## La3Te2S(10-10) surface (space group P-3m1), 11.2 Å thick film
DFT-LDA results
work function Φ: 3.4 eV

## Sc2GeSb2Te7 (space group P-3m1), Bi substituting for Te (next to 3 Sc), 1 in 21
MGGAC results
remark: doubtful: the moment doesn't fit the electron count, so bands are partly filled on this k-mesh
total spin magnetic moment of the cell: 0.778 Bohr magnetons
highest spin magnetic moment among all atomic sites: 0.210 Bohr magnetons

## La4AgAl(110) surface (space group P4/mmm), 10.9 Å thick film
vdW-DF3-opt2 results
density of states within about 0.2 eV of the Fermi energy: 1.385 states/eV per atom

## TlCrF6 (space group R-3), neutral antisite Cr on the Tl sublattice (Cr_Tl), 32 atoms/cell
r²SCAN results
computed max. energy gap near EF: 1.808 eV
computed energy gap between occupied and unoccupied states: 1.808 eV

## SrMgPdGe2 (space group I-4m2)
r²SCAN results
density of states within about 0.2 eV of the Fermi energy: 0.311 states/eV per atom

## NaSe (space group P63/mmc)
PBEsol+D3 results
remark: doubtful
hole conductivity effective mass (directional harmonic mean): 0.435 mₑ

## Cs3Bi2Br9 (space group P-3m1), Cl substituting for Br (next to 1 Bi), 1 in 18
GGA-PBEsol results
ΔE_sub: -0.2 eV

## GaAl6BN8 (space group F-43m), neutral N vacancy (V_N) (next to 3 Al and 1 Ga), pure-element reservoirs, 32-atom supercell
HSE results
remark: doubtful: it includes the strain energy of another functional's geometry
energy of formation: 5.4 eV

## CsCl-type CoSi
OFR2 results
density of states within about 0.4 eV of the Fermi energy: 0.598 states/eV per atom
spin polarisation in the vicinity of the Fermi level: -56.13 %
highest spin magnetic moment among all atomic sites: 0.745 Bohr magnetons

## Ba2Mg6SiGe2 (space group Amm2)
r²SCAN results
R(589 nm): 49.24 %
n(589 nm): 4.215
extinction coefficient k at 589 nm: 2.453
n(193 nm): 0.637
extinction coefficient k at 193 nm: 1.686

## WAlO4 (space group C2/m), As on the O site (As_O) (site 3 of 3), substitution level 1/24
HSE results
cell parameter a: 9.289 Å
b lattice parameter: 5.849 Å
lattice parameter c: 4.667 Å
average distance from the dopant site to its 3 nearest neighbors: 2.370 Å
per-atom volume change ΔV/V0: 7.130 %

## Ta3W2Fe (space group P4/mmm)
r²SCAN results
cell parameter a: 3.189 Å
lattice parameter c: 9.483 Å

## Ga2AlNP2 (space group I-4m2)
r²SCAN+D3(BJ) results
cell volume per atom: 17 Å3/atom

## Ni3In (space group P63/mmc), Cd on the In site (Cd_In), substitution level 1/6
rVV10 results
density of states within about 0.4 eV of the Fermi energy: 1.168 states/eV per atom
spin polarisation in the vicinity of the Fermi level: -23.51 %
highest spin magnetic moment among all atomic sites: 0.227 Bohr magnetons

## Mn3WO6 (space group R-3), Ta on the W site (Ta_W) (site 1 of 2), substitution level 1/4
r²SCAN+rVV10 results
remark: not the ground state
total spin magnetic moment of the cell: 59 Bohr magnetons
highest spin magnetic moment among all atomic sites: 4.443 Bohr magnetons

## Hf4GaSnN2(11-20) surface (space group P-6m2), 8.0 Å thick film
HSE results
work function Φ: 3.4 eV

## Hf2VN3(10-10) surface (space group P-3m1), 8.1 Å thick film
optB88-vdW results
remark: doubtful: it includes the strain energy of another functional's geometry
surface energy per unit area: 2.8 J/m²

## In2Sb2SeTe5 (space group Cm), neutral antisite Te on the In sublattice (Te_In) (6-fold site), pure-element reservoirs, 30-atom supercell
r²SCAN results
remark: doubtful: it includes the strain energy of another functional's geometry
energy of formation: 1.5 eV

## Y2ScN3 (space group Immm)
MACE-MPA-0 (machine-learned potential) results
lowest optical phonon frequency at Γ (imaginary shown as negative): -50.01 cm^-1

## SrAgCu2Sb2 (space group P-3m1)
vdW-DF-cx results
density of states within about 0.4 eV of the Fermi energy: 0.398 states/eV per atom

## KLi2AsBr6 (space group R-3)
GGA-PBEsol results
cell parameter a: 6.677 Å
lattice parameter c: 23.40 Å
density ρ: 3.348 g/cm^3
mean nearest-neighbour distance: 2.717 Å
shortest interatomic contact: 2.646 Å

## PdRh2Se4 (space group I41/amd), neutral Pd vacancy (V_Pd), 28 atoms/cell
r²SCAN results
density of states within about 0.4 eV of the Fermi energy: 0.541 states/eV per atom

## LaNi4Cu (space group F-43m), Co on the Cu site (Co_Cu), substitution level 1/4
rMS-RPBEl results
density of states within about 0.4 eV of the Fermi energy: 0.952 states/eV per atom
spin polarisation in the vicinity of the Fermi level: -32.23 %
total spin magnetic moment of the cell: 7.15 Bohr magnetons
highest spin magnetic moment among all atomic sites: 1.917 Bohr magnetons

## Sc2ZnSnN4 (space group Pm), neutral N vacancy (V_N) (next to 3 Sc and 1 Sn), 32 atoms/cell
HSE results
computed max. energy gap near EF: 1.279 eV
computed energy gap between occupied and unoccupied states: 0.715 eV
total spin magnetic moment of the cell: 1 Bohr magnetons
highest spin magnetic moment among all atomic sites: 0.067 Bohr magnetons